Computed values

Nb1 O5 Sb1 (C2/c, #15), (110) surface plane by r2SCAN+rVV10 -> surface formation energy 1.14 J m-2
Al2 Mg1 Y3 (P-3m1, #164) by r2SCAN+rVV10 -> principal plasma energy ratio ħω_p,mid/ħω_p,max 0.90, solar absorptance of a flat surface 45 %, visible light transmission (VLT) at 10 nm film thickness 18 %, plasmonic quality factor −ε_1/ε_2 at 633 nm 0.00, 633 nm reflectivity 58 %, absolute reflectance anisotropy between polarizations at 633 nm 0 points
Hg2 In2 Sr1 (I4/mmm, #139) by DFT-r2SCAN -> r2SCAN plasma frequency 5.84 eV, ρ(300 K) for 8 nm × 8 nm wire from r2SCAN 33.4 μΩ·cm, phonon-limited resistivity at 77 K from the Ziman formula (r2SCAN) 4.76 μΩ·cm, electron transport lifetime τ_tr at room temperature (Drude model, r2SCAN) 7.0 fs, temperature coefficient of resistivity (TCR) due to electron-phonon scattering at room temperature, calculated with r2SCAN 0.339 % per K, ratio of the largest to the smallest principal resistivity calculated with r2SCAN 1.46
Ba4 O6 Pt1 (R-3c, #167) by DFT-HSE06 -> a-axis lattice thermal conductivity at room temperature (BTE, HSE06) 2.43 W/(m·K), b-axis lattice thermal conductivity at room temperature (HSE06, phonon BTE) 2.43 W/(m·K), BTE-predicted c-direction phonon thermal conductivity κ_ph at room temperature in HSE06 2.91 W/(m·K), κ-weighted median phonon MFP (HSE06, BTE, 300 K) 16.2 nm, average lattice thermal conductivity without isotope scattering at room temperature from the Boltzmann transport equation using HSE06 2.60 W/(m·K), relative contribution of four-phonon processes to the scattering of heat-carrying modes at room temperature, from the Boltzmann transport equation with HSE06 6.3 %